First-principles data

According to SevenNet-l3i5 (machine-learned potential), CdPbSSe in I-4m2 (remark: doubtful: the cell and its end members may not have kept one structure) has an energy of mixing from Pb2SSe and Cd2SSe in the P4/mmm structure of 9.171 meV/atom.